DFT results

Sb3AsTe3 (#12), neutral antisite Te on the Sb sublattice (site 3 of 3), supercell of 42 atoms | DFT-LDA | electronic DOS in a window of about ±0.4 eV centered on the Fermi energy: 0.281 states/eV per atom
NbPd14Zn (#123), neutral Pd vacancy (site 4 of 5), relative to the pure elements, supercell of 32 atoms | optB88-vdW (remark: doubtful: it includes the strain energy of another functional's geometry) | E_form: 1.03 eV
MgCd5S6 (#156), neutral Cd vacancy (site 3 of 5), supercell of 48 atoms | HSE06 hybrid DFT | theoretical maximum gap around the Fermi energy: 1.918 eV | theoretical energy gap between occupied and unoccupied states: 0.105 eV | net spin magnetization integrated over the cell: 2 Bohr magnetons | maximum site-projected spin moment: 0.405 Bohr magnetons
tribarium silicate (#140), Na on the Si site, 1 out of 4 | DFT-LDA | theoretical maximum gap around the Fermi energy: 3.478 eV | theoretical energy gap between occupied and unoccupied states: 0.000 eV